Calculated properties

formula  symmetry  system  theory  lowest optical phonon at the zone centre (negative if imaginary) [cm⁻¹]
AgNCO  P21/m  -1.5% uniaxial strain along [100]  PET-MAD-S 1.6+D3(BJ) (machine-learned potential)  36.77